r2SCAN ΔSCF on r2SCAN+rVV10 geometries predicts that a surface Mo atom (bonded to O and 10 Mo, and to Zn of the adsorbate; 1.2 Å below the adsorbate-free surface's top heavy atom; one of 2 alike) beside reacted ZnEt2 (split into C2H5Zn (on Mo) and C2H5 (on Mo)) on Mo(110), with half a layer of O in threefold hollows (2×1) (coverage 0.89 per nm²) (remark: its lab check passed, but had no case like this; other products may be lower) has an E_B(Mo 3d5/2) (E_F = 0, calibrated to one experimental line) of 227.91 eV, a Mo 3d5/2 CLS relative to the substrate component of 0.02 eV, a Mo 3d5/2 initial-state shift vs. the substrate line of 0.12 eV and a screening component of the substrate-referenced molybdenum 3d5/2 binding-energy shift of -0.10 eV.